Calculated properties

Crystal & Symmetry & Functional & Result \\
\hline
orthorhombic Sc$_2$TaCo$_2$ & Immm & r2SCAN+SOC & scandium orbital moment m$_{orb}$ for S ∥ a -0.006 Bohr magnetons; cobalt orbital moment m$_{orb}$ for S ∥ a 0.026 Bohr magnetons; Sc orbital moment for magnetization along the c axis -0.003 Bohr magnetons; Co orbital moment for magnetization along the c axis 0.021 Bohr magnetons \\
hexagonal Fe$_3$Al$_9$Si & P6$_3$/mmc & r2SCAN+SOC & Fe orbital moment for magnetization along the c axis 0.034 Bohr magnetons; iron orbital moment m$_{orb}$ for S ∥ a 0.031 Bohr magnetons \\
trigonal Mn$_2$RuTe$_6$ & P$\bar{3}$1m & r2SCAN+SOC & Mn orbital moment for magnetization along the c axis 0.059 Bohr magnetons; Ru orbital moment for magnetization along the c axis 0.087 Bohr magnetons; Te orbital moment for magnetization along the c axis 0.025 Bohr magnetons; orbital moment μ$_L$ of Ru with magnetisation parallel to [1 $\bar{1}$ 0] 0.051 Bohr magnetons; orbital moment μ$_L$ of Te with magnetisation parallel to [1 $\bar{1}$ 0] 0.026 Bohr magnetons \\
Ni3PdCu & C2/m & r2SCAN+SOC & palladium orbital moment m$_{orb}$ for the [−0.01 0 1] spin direction 0.016 Bohr magnetons; Pd orbital moment for magnetization along the b axis 0.018 Bohr magnetons \\
tetragonal FePt$_4$ & I4/m & r2SCAN+SOC & Fe orbital moment for magnetization along the c axis 0.067 Bohr magnetons; Pt orbital moment for magnetization along the c axis 0.080 Bohr magnetons; iron orbital moment m$_{orb}$ for S ∥ a 0.068 Bohr magnetons; platinum orbital moment m$_{orb}$ for S ∥ a 0.079 Bohr magnetons \\
tetragonal CoMn$_3$N$_4$ & I$\bar{4}$2m & r2SCAN+SOC & N orbital moment for magnetization along the c axis -0.002 Bohr magnetons; nitrogen orbital moment m$_{orb}$ for S ∥ a -0.002 Bohr magnetons \\
trigonal Li$_3$GdSb$_2$ & P$\bar{3}$m1 & r2SCAN+SOC & gadolinium orbital moment m$_{orb}$ for the [0.02 0.05 1] spin direction 0.019 Bohr magnetons \\
Fe1 Li1 O8 W2 & C2/c, No. 15 & r2SCAN+SOC & iron orbital moment m$_{orb}$ for the [0.72 0.05 1] spin direction 0.015 Bohr magnetons; iron orbital moment m$_{orb}$ for the [−0.12 1 0.05] spin direction 0.014 Bohr magnetons \\
tetragonal NiRhPt$_2$ & P4/mmm & r2SCAN+SOC & Ni orbital moment for magnetization along the c axis 0.018 Bohr magnetons; Rh orbital moment for magnetization along the c axis 0.060 Bohr magnetons; Pt orbital moment for magnetization along the c axis 0.059 Bohr magnetons; nickel orbital moment m$_{orb}$ for S ∥ a 0.009 Bohr magnetons; rhodium orbital moment m$_{orb}$ for S ∥ a 0.048 Bohr magnetons; platinum orbital moment m$_{orb}$ for S ∥ a 0.060 Bohr magnetons \\
monoclinic CsFeBP$_2$O$_8$(OH) & P2$_1$/c & r2SCAN+SOC & iron orbital moment m$_{orb}$ for the [1 0 −0.60] spin direction 0.013 Bohr magnetons; Fe orbital moment for magnetization along the b axis 0.013 Bohr magnetons \\
V4Mn5Si & P4/mmm & r2SCAN+SOC & Si orbital moment for magnetization along the c axis -0.003 Bohr magnetons; silicon orbital moment m$_{orb}$ for S ∥ a -0.001 Bohr magnetons \\
tetragonal SrMnAgP & P4/nmm & r2SCAN+SOC & Mn orbital moment for magnetization along the c axis 0.011 Bohr magnetons; manganese orbital moment m$_{orb}$ for S ∥ a 0.014 Bohr magnetons \\